First-principles data

1. GaAl₃BP₅ (R3m, rhombohedral), (101̄0) biaxial strain, ε = -1%: r2SCAN cell length c 45.83 Å, D_calc 2.840 g cm⁻³, mean nearest-neighbour distance 2.234 Å, shortest bond length from B to its first coordination sphere 1.961 Å, maximum distance from B to its first-shell neighbors 1.961 Å, ε⊥ (normal to the (101̄0) plane) 0.683 %